Within optB88-vdW, Hf2ZrSnSe8 [P3m1] (+1.2% shear strain between [11-20] and [0001]) is found to have an energy difference ΔE with respect to the unstrained lattice of 0.112 meV atom⁻¹ and a τ of 0.111 GPa. monoclinic KAsF4 [#5] (+0.75% biaxial strain in the (001) plane) was studied in r²SCAN+D3(BJ)-ATM, where its energy difference ΔE with respect to the unstrained lattice equals 0.172 meV atom⁻¹ and its average in-plane stress (tensile positive) equals 0.221 GPa. trigonal HfZrPtS6 [#156] (+1.5% biaxial strain in the (0001) plane) was studied in r²SCAN+D3(BJ), where its energy difference ΔE with respect to the unstrained lattice equals 5.589 meV atom⁻¹ and its average in-plane stress (tensile positive) equals 2.764 GPa. rhombohedral InGa4P3Sb2 [#160] (+3% biaxial strain in the (0001) plane) was studied in r2SCAN, where its energy difference ΔE with respect to the unstrained lattice equals 19.00 meV atom⁻¹ and its average in-plane stress (tensile positive) equals 3.897 GPa. tetragonal HfNb2N [#129] (+1% biaxial strain in the (001) plane) was studied in HSE06, where its energy difference ΔE with respect to the unstrained lattice equals 2.486 meV atom⁻¹ and its average in-plane stress (tensile positive) equals 2.639 GPa. orthorhombic In5As3SO2 [#25] (-0.8% uniaxial strain along [100]) was studied in r2SCAN, where its energy difference ΔE with respect to the unstrained lattice equals 0.426 meV atom⁻¹ and its uniaxial stress σ (positive in tension) equals -0.655 GPa. Within PET-OMAD-S (machine-learned potential), hexagonal HfNiP [#187] (-2.4% biaxial strain in the (0001) plane) is found to have an energy difference ΔE with respect to the unstrained lattice of 22.55 meV atom⁻¹ and an average in-plane stress (tensile positive) of -10.83 GPa. Within PET-OMat-S (machine-learned potential), In4AsSb3 [Pmm2] (+1% biaxial strain in the (001) plane) is found to have an energy difference ΔE with respect to the unstrained lattice of 1.057 meV atom⁻¹ and an average in-plane stress (tensile positive) of 0.488 GPa. Within PBEsol+D3(BJ), trigonal Ga4B2As3Sb3 [#156] (+0.5% biaxial strain in the (0001) plane) is found to have an energy difference ΔE with respect to the unstrained lattice of 0.363 meV atom⁻¹ and an average in-plane stress (tensile positive) of 0.641 GPa. alpha-VIr [#65] (-1% uniaxial strain along [100]) was studied in SevenNet-l3i5 (machine-learned potential) (remark: doubtful: it relaxed to a cell whose proportions differ from the given one's by over 8%), where its energy difference ΔE with respect to the unstrained lattice equals 0.171 meV atom⁻¹ and its uniaxial stress σ (positive in tension) equals -0.389 GPa. rhombohedral MgZnO2 [#160] (+3.6% biaxial strain in the (10-10) plane) was studied in rigid-ion Morse (force field), where its energy difference ΔE with respect to the unstrained lattice equals 14.99 meV atom⁻¹ and its average in-plane stress (tensile positive) equals 5.590 GPa. FeSi-type RuGe (+0.5% uniaxial strain along [110]) was studied in r2SCAN, where its energy difference ΔE with respect to the unstrained lattice equals 0.271 meV atom⁻¹ and its uniaxial stress σ (positive in tension) equals 1.207 GPa. Within PET-OMat-S+D3(BJ) (machine-learned potential), Rb2HgO2 [I4/mmm] (-2% biaxial strain in the (110) plane) is found to have an energy difference ΔE with respect to the unstrained lattice of 4.534 meV atom⁻¹ and an average in-plane stress (tensile positive) of -1.571 GPa. orthorhombic GeS [Pnma] (-1.6% uniaxial strain along [001]) was studied in rVV10, where its energy difference ΔE with respect to the unstrained lattice equals 0.402 meV atom⁻¹ and its uniaxial stress σ (positive in tension) equals -0.368 GPa. Within MACE-MPA-0+D3(BJ) (machine-learned potential), alpha-quartz GeO2 [#152] (+6.75% shear strain between [1-100] and [11-20]) is found to have an energy difference ΔE with respect to the unstrained lattice of 4.222 meV atom⁻¹ and a τ of 1.471 GPa. MgZnSSe [R3m] (+1.5% biaxial strain in the (10-10) plane) was studied in r2SCAN, where its energy difference ΔE with respect to the unstrained lattice equals 3.258 meV atom⁻¹ and its average in-plane stress (tensile positive) equals 1.516 GPa.